Computed values

At the r2SCAN+SOC level, Ge2 N1 Sc2 Y2 (I4/mmm, No. 139) shows a density of states within about 0.4 eV of the Fermi energy of 0.613 states/eV per atom. According to AM05, Zn substituting for Ir (site 1 of 2) in NbIr (Pmma) (1 in 12) (remark: doubtful: the average over energy may be far from the value at the Fermi level itself, and can even change the other way) has a density of states within about 0.4 eV of the Fermi energy of 0.837 states/eV per atom. At the vdW-DF level, substitutional Ta on the Nb site in Nb1 Ni4 Rh1 (F4̄3m, No. 216) (site fraction 1/4) shows a density of states within about 0.4 eV of the Fermi energy of 1.176 states/eV per atom. At the r2SCAN level, substitutional Ag on the Fe site (next to 8 Fe) in D03-ordered triiron aluminide (site fraction 1/24) shows a density of states within about 0.4 eV of the Fermi energy of 0.762 states/eV per atom, a spin polarization near the Fermi level of -55.08 % and a maximum site-projected spin moment of 2.673 μ_B. According to PBEsol, substitutional Sb on the Sc site in N2 Sc1 Ta1 (P6₃/mmc, No. 194) (site fraction 1/8) has a density of states within about 0.4 eV of the Fermi energy of 0.056 states/eV per atom. At the r2SCAN level, Fe1 Mn1 Ni3 Pd2 Pt1 (Pm, No. 6) shows a density of states within about 0.4 eV of the Fermi energy of 0.728 states/eV per atom, a spin polarization near the Fermi level of -56.92 %, a shear modulus (VRH average) of 79.37 GPa, a polycrystalline Young's modulus (Hill) of 208.2 GPa, a maximum site-projected spin moment of 3.883 μ_B and an E_mix (ref. FePt₂Pd₂Ni₃ and FeMn₂Pd₂Ni₃, both P2/m) of 7.538 meV/atom. At the WC level, CaIrAl4Si2 (P4/mmm) shows a density of states within about 0.4 eV of the Fermi energy of 0.226 states/eV per atom. At the HSE06 level, Al4 Ba1 Ir1 (Pmma, No. 51) shows a density of states within about 0.4 eV of the Fermi energy of 0.277 states/eV per atom. According to rVV10, Hf1 S2 Sn1 Te2 (P3m1, No. 156) has a density of states within about 0.4 eV of the Fermi energy of 0.354 states/eV per atom. According to HSE06, Ir5 Mn1 Sn6 (P6̄2m, No. 189) (small pair separation) has a density of states within about 0.4 eV of the Fermi energy of 0.354 states/eV per atom, a spin polarization near the Fermi level of -6.00 %, a net μ_spin per cell of 8.195 μ_B and a maximum site-projected spin moment of 4.275 μ_B. At the r2SCAN+SOC level, Ag substituting for Au in A15 Ta3Au (Pm-3n) (1 in 8) shows a density of states within about 0.4 eV of the Fermi energy of 1.024 states/eV per atom. According to r2SCAN, a neutral Te-on-S antisite defect (site 6 of 6) in Hf3 S6 Te4 Zr2 (P1, No. 1) (30-atom supercell) has a density of states within about 0.4 eV of the Fermi energy of 0.189 states/eV per atom. At the HSE06 level, Ga3 Ge2 Mg3 Pt1 (P6̄2m, No. 189) shows a density of states within about 0.4 eV of the Fermi energy of 0.168 states/eV per atom. According to HSE03, substitutional Ga on the In site (site 1 of 2) in B1 In1 P2 (P3m1, No. 156) (site fraction 1/8) has a density of states within about 0.4 eV of the Fermi energy of 0.062 states/eV per atom. According to r2SCAN+SOC, Ta3NbV2C6 (P4mm) has a density of states within about 0.4 eV of the Fermi energy of 0.438 states/eV per atom. At the r2SCAN level, a neutral vacant Hf site (next to 3 C and 3 N) in C1 Hf2 N5 Nb4 (P3m1, No. 156) (48-atom supercell) shows a density of states within about 0.4 eV of the Fermi energy of 0.289 states/eV per atom.